DFT results

dried a-SiO2 with strained, exposed Si atoms and 1.4 free OH groups per nm², N atom (in C9H17N2Zr; bonded to 2 C and Zr; N-C 1.44 to 1.45 Å, N-Zr 2.05 Å) of reacted ZrCp(NMe2)3 (split into C9H17N2Zr (on O) and C2H6N (on Si)), surface coverage 0.69 nm⁻² / r²SCAN ΔSCF on r²SCAN+rVV10 geometries (remark: not checked against measurements; one small patch, and a learned potential made the glass; the surface is metastable, as it has a lower form; other products may be lower) / ΔE_B(N 1s) referenced to the mean of 3 N atoms bonded to 2 C and Zr in gas-phase CpZr(NMe2)3: 0.11 eV / initial-state part of the N 1s shift (relative to N bonded to 2 C and Zr in gaseous ZrCp(NMe2)3, a mean over 3 such atoms): 0.65 eV / final-state (screening) part of the N 1s shift (relative to N bonded to 2 C and Zr in gaseous ZrCp(NMe2)3, a mean over 3 such atoms): -0.54 eV